{"formula": "[Zr(C5HF6O2)(OH)3(H2O)]⁰(aq)", "case": "octahedral, singlet, ligand bound by 2 carbonyl O; ligand, in any protonation state: hexafluoroacetylacetonate", "xc": "ωB97M-V/SMD//B3LYP-D4 with 12 explicit outer waters", "sum of IAO charges on the outer-shell water molecules [e]": 0.14}
{"formula": "[Y(C2H3O2)(OH)(H2O)5]⁺ dissolved in water", "case": "dodecahedral, singlet, ligand bound by 2 carboxyl O; ligand, in any protonation state: acetate", "xc": "ωB97M-V/SMD//B3LYP-D4 with 12 explicit outer waters", "sum of IAO charges on the outer-shell water molecules [e]": 0.21}
{"formula": "[Sr(H3SiO4)(OH)(H2O)5]⁰(aq)", "case": "square antiprismatic, singlet, ligand bound by 1 O and 1 OH, protonated at O ×2 and coordinated O; ligand, in any protonation state: silicate", "xc": "ωB97M-V/SMD//B3LYP-D4 with 12 explicit outer waters", "sum of IAO charges on the outer-shell water molecules [e]": -0.06}
{"formula": "aqueous [Pd(C3H4N2)2(H2O)2]²⁺", "case": "square planar, singlet, ligand bound by 2 ring N, protonated at ring N ×2; ligand, in any protonation state: pyrazole", "xc": "ωB97M-V/SMD//B3LYP-D4 with 12 explicit outer waters", "sum of IAO charges on the outer-shell water molecules [e]": 0.46}